crystal, symmetry, theory, remark, result
Pb₂BeO₃, R32, hybrid DFT (HSE06), -, theoretical energy gap 3.5 eV
Sr₂CuF₆, Cmce, DFT (r2SCAN), the magnetic order is undecided, magnetic moment 0.1 μB per atom
La3WN5, I4/mcm, hybrid DFT (HSE06), -, theoretical energy gap 1.6 eV
Li₉BN₄, C2/m, DFT (r2SCAN), -, magnetic moment 0.0 μB per atom
Ca3NiMn6O16, Cm, DFT (r2SCAN), -, maximum magnetic moment on an individual atom 2.51 Bohr magnetons; μ_0M_s 0.00 T; energetic preference for ferromagnetism over the lowest-lying alternative ordering -28 meV per magnetic atom
GdHfTa₃C₅, Cm, DFT (r2SCAN), -, bulk modulus B_0 259 GPa
Co₃NbO₆, R3, r²SCAN+U, -, ΔH_f -1.8 eV atom⁻¹
Mg₂ScCr₃O₈, C2, DFT (r2SCAN), -, ΔH_f -2.9 eV atom⁻¹